r²SCAN + T-matrix and Boltzmann transport run on wurtzite GaN, Pb replacing Ga (Pb_Ga), charge +1, no free-carrier scattering, 1e20 defects/cm³, averaged over directions (remark: this method missed its lab check on dopants that give free carriers; the defect's scattering is probably a little low) finished: lattice thermal conductivity at 300 K (with only the defect's force-constant change) = 185 W/(m K)
PBEsol (partly with r²SCAN force constants) + T-matrix and Boltzmann transport run on 2H-AlN, Mg replacing Al (Mg_Al), charge -1, no free-carrier scattering, 1e20 defects/cm³, averaged over directions (remark: the same calculation in r2SCAN missed its lab check on dopants that give free carriers; the defect's scattering is probably a little low) finished: lattice thermal conductivity at 300 K (free paths limited by boundaries to 20 nm) = 32.7 W/(m K), lattice thermal conductivity at 300 K (free paths limited by boundaries to 100 nm) = 81.9 W/(m K), lattice thermal conductivity at 300 K (free paths limited by boundaries to 1000 nm) = 165 W/(m K)
HSE06 (partly with r²SCAN force constants) + T-matrix and Boltzmann transport run on cubic BAs (F-43m), C replacing B (C_B), charge +1, no free-carrier scattering, 1e20 defects/cm³ (remark: the same calculation in r2SCAN missed its lab check on dopants that give free carriers) finished: lattice thermal conductivity at 300 K (with only the defect's mass change) = 1620 W/(m K), lattice thermal conductivity at 300 K (with only the defect's force-constant change) = 766 W/(m K)
PBEsol (partly with r²SCAN force constants) + T-matrix and Boltzmann transport run on monoclinic Ga2O3, Mg replacing Ga (Mg_Ga), octahedral Ga site, charge -1, no free-carrier scattering, averaged over directions (remark: the same calculation in r2SCAN missed its lab check on dopants that give free carriers; the defect's scattering is probably a little low) finished: lattice thermal conductivity at 300 K (1e17 defects/cm³) = 17.0 W/(m K), lattice thermal conductivity at 300 K (1e18 defects/cm³) = 17.0 W/(m K), lattice thermal conductivity at 300 K (1e19 defects/cm³) = 16.9 W/(m K), lattice thermal conductivity at 300 K (1e20 defects/cm³) = 16.2 W/(m K), lattice thermal conductivity at 300 K (1e21 defects/cm³) = 12.8 W/(m K)
PBEsol (partly with r²SCAN force constants) + T-matrix and Boltzmann transport run on 3C-SiC (F-43m), As in an interstitial position (As_i), charge +5, no free-carrier scattering, 1e20 defects/cm³ (remark: the same calculation in r2SCAN missed its lab check on dopants that give free carriers; the defect's scattering is probably a little low; may not be converged in the phonon mesh) finished: lattice thermal conductivity at 300 K (with only the defect's force-constant change, as if it had no mass) = 183 W/(m K)
r²SCAN + T-matrix and Boltzmann transport run on zincblende BP, Ga replacing B (Ga_B), neutral (remark: this method missed its lab check) finished: lattice thermal conductivity at 300 K (1e17 defects/cm³) = 468 W/(m K), lattice thermal conductivity at 300 K (1e18 defects/cm³) = 436 W/(m K), lattice thermal conductivity at 300 K (1e19 defects/cm³) = 329 W/(m K), lattice thermal conductivity at 300 K (1e20 defects/cm³) = 166 W/(m K), lattice thermal conductivity at 300 K (1e21 defects/cm³) = 57.2 W/(m K)
PBEsol (partly with r²SCAN force constants) + T-matrix and Boltzmann transport run on ZnInGaO4 (R3m), Be replacing Ga (Be_Ga), ordered model, charge -1, no free-carrier scattering, 1e20 defects/cm³, averaged over directions (remark: the same calculation in r2SCAN missed its lab check on dopants that give free carriers; the defect's scattering is probably a little low; the real, disordered material conducts heat much less well) finished: lattice thermal conductivity at 300 K (with only the defect's force-constant change) = 19.9 W/(m K)
PBEsol (partly with r²SCAN force constants) + T-matrix and Boltzmann transport run on rutile SnO2 (P42/mnm), Si on Sn's site, neutral, averaged over directions (remark: the same calculation in r2SCAN missed its lab check) finished: lattice thermal conductivity at 300 K (1e17 defects/cm³) = 38.4 W/(m K), lattice thermal conductivity at 300 K (1e18 defects/cm³) = 38.3 W/(m K), lattice thermal conductivity at 300 K (1e19 defects/cm³) = 37.4 W/(m K), lattice thermal conductivity at 300 K (1e20 defects/cm³) = 31.4 W/(m K), lattice thermal conductivity at 300 K (1e21 defects/cm³) = 16.9 W/(m K)